First-principles data

compound	symmetry	system	method	remark	result
4H-CSi	P6_3mc, #186	complex formed by silicon-site aluminum and silicon-site magnesium, 4H polytype, charge -1, spin 1, on the hexagonal site of Si and the quasi-cubic site of Si, about Cs symmetry, nucleus: C with 3 Si at 1.85 to 1.86 Å and 1 Al at 1.99 Å, 3.01 Å from the atom with the most spin	r2SCAN on HSE06 geometries	-	Voronoi atomic spin population ρ 0.072 electrons
ferroelectric orthorhombic HfO2	-	complex formed by hafnium-site tantalum and hafnium-site zirconium, charge 0, spin 1/2, about C1 symmetry, nucleus: Zr with 7 O at 2.04 to 2.28 Å, part of the defect, 3.77 Å from the atom with the most spin	HSE06	the electron may be partly the host's own	Voronoi atomic spin population ρ 0.018 electrons; s-projected spin magnetization within the atom's PAW sphere 0.001 electrons; N_d↑ − N_d↓ in the atom's PAW sphere 0.013 electrons